DFT (r2SCAN) predicts that ZnCaSrF6 in P-31c has a K_0 of 65 GPa.
DFT (r2SCAN) gives ZnAgZr4 in P4/mmm a K_0 of 105 GPa.
r2SCAN+U gives WFeLaO6 in Pc a K_0 of 171 GPa.
r2SCAN+rVV10 gives In2BiAs in P-4m2 a K_0 of 47 GPa.
DFT (r2SCAN) gives Ti4NbZn3 in Pmmm a K_0 of 120 GPa.
r2SCAN+U predicts that stillwellite-(Ce) (CeSiBO5) has a K_0 of 156 GPa.
DFT (r2SCAN) predicts that NbTlB2O6 in Pna2_1 has a K_0 of 38 GPa.
DFT (r2SCAN) predicts that TaHfB3 in Cmcm has a K_0 of 277 GPa.
DFT (r2SCAN) gives Pd2Sr2Ba in P4/mbm a K_0 of 32 GPa.
DFT (r2SCAN) gives AuGe2 in Pnnm a K_0 of 84 GPa.
DFT (r2SCAN) predicts that Au3AgSr2 in Cm has a K_0 of 57 GPa.
DFT (r2SCAN) gives Al2La3Sr in Pmc2_1 a K_0 of 36 GPa.
DFT (r2SCAN) predicts that LaRh2Pt3 in Cmmm has a K_0 of 192 GPa.
DFT (r2SCAN) gives Mn8MoSc3 in P1 a K_0 of 72 GPa.
DFT (r2SCAN) gives GaMg14Sb in Amm2 a K_0 of 42 GPa.
DFT (r2SCAN) gives In3Pd4Zr in P4/mmm a K_0 of 137 GPa.